cubic AlRhSrZr (space group F4̄3m, #216) / B3LYP / theoretical energy band gap 1.3 eV
cubic Ba₂GeO₆Zr (space group Fm3̄m, #225) / PBE0-1/3 / theoretical energy band gap 7.2 eV